First-principles data

Crystal  Space group  Functional  Remark  Highest optical phonon frequency at Γ [cm^-1]
CdHg2SeTe2  I-4m2, tetragonal  Stillinger-Weber (force field)  without LO-TO splitting  203